PBEsol run on SnTiPbBaO6 (P42/mmc, no. 131) (remark: doubtful) finished: hole mass (harmonic mean over directions) = 0.944 m_e
PBEsol run on InNaS2 (R-3m, no. 166), +3% biaxial strain in (0001), no Poisson relaxation finished: energy relative to the unstrained cell = 15.66 meV/atom, mean in-plane stress, positive in tension = 3.775 GPa
revPBE+D3(BJ) run on Al2PBi (R-3m, no. 166) finished: volume = 19.6 Å³ per atom
LDA+U run on colquiriite-type VCaLiF6 finished: net moment = 0.22 μB per atom